Computed values

- V3GeN (Cmcm), (110) facet, 5.7 Å film: DFT-PBEsol density of states within about 0.2 eV of the Fermi energy 0.849 states/eV per atom
- AlB2-type magnesium diboride, (11-20) facet, 6.2 Å film: DFT (r2SCAN) density of states within about 0.2 eV of the Fermi energy 0.295 states/eV per atom